According to HSE06+D3, LiYSn3Te5 (R3m) has a calculated bandgap energy of 0.24 eV.
According to vdW-DF-cx, MgAs2Te2Se2 (R-3m) has a mean atomic volume of 24.5 Å³ per atom.
At the DD-r2SCANH with spin-orbit coupling level, chalcopyrite-type CuPN2 shows a calculated bandgap energy of 3.53 eV.
At the r2SCAN+rVV10 level, the (101) surface of Ti5NbTe2 (P-4m2) shows a surface energy σ of 1.59 J m⁻².
According to r2SCAN meta-GGA, hexagonal close-packed aluminium has a ρ of 2.80 g/cm^3, an E_compound − E_competing phases of 39 meV per atom, a cohesive energy of the solid of 3.55 eV atom⁻¹ and a DOS(EF) of 0.39 per eV per atom. Measurements on Al (Fm-3m) find a cohesive energy of 3.34 eV per atom (at 0 K). Measurements on Al (phase not stated) find a density of 2.7 g/cm³ (293 K, cubic).
At the r2SCAN meta-GGA level, the (210) surface of BeThO3 (Pm-3m) (remark: may be polar) shows a surface energy σ of 1.66 J m⁻².
At the r2SCAN, for the best-conducting or the mean polarisation level, Cu5Si (P-62m) (remark: above a zero of ε1 at 4.83 eV that is too damped to count) shows an energy of the first plasmon for the polarisation of highest conductivity or averaged over polarisations of 17.16 eV.
At the r2SCAN meta-GGA level, the (211) surface of AuO2 (gold dioxide) (P42/mnm) shows a surface energy σ of 0.80 J m⁻².
According to r2SCAN+rVV10, the (100) surface of NbV2 (Fd-3m) has a work function φ of 3.95 eV.
At the r2SCAN meta-GGA level, Sc2NbN3 (I4/mmm) shows a ρ of 5.65 g/cm^3, an E_compound − E_competing phases of 102 meV per atom, a cohesive energy of the solid of 6.68 eV atom⁻¹ and a DOS(EF) of 0.27 per eV per atom.
According to r2SCAN+rVV10, SiPF7 (P213) has a ρ of 2.45 g/cm^3, an E_compound − E_competing phases of 20 meV per atom and a cohesive energy of the solid of 4.62 eV atom⁻¹.
According to r2SCAN meta-GGA, HfZn2As2I2 (P-3m1) has a calculated bandgap energy of 0.00 eV.
According to r2SCAN meta-GGA, PrFeO4 (P2/c) (remark: 4f moments left out) has a largest local moment of 2.17 Bohr magnetons, a Js of 0.00 T and a lowest energy among non-FM spin configurations, referenced to FM of -55.4 meV per magnetic atom.
According to r2SCAN+U+rVV10, AlWO4 (C2/m) has a shear modulus G of 154 GPa and a Young's modulus of 388 GPa.
At the r2SCAN meta-GGA level, monoclinic gadolinium orthoniobate shows a mean atomic volume of 12.7 Å³ per atom.
At the Boltzmann equation in the hybrid HSE06, with Mo's mass set to 183.8 level, Ba4GaAl5MoO16 (I-4m2) (temperature: 300, mass of: Mo, mass: 183.8) shows a mean frequency-normalised phonon broadening at room temperature from HSE06 Boltzmann transport with one element's atomic mass artificially changed of 14.96 %.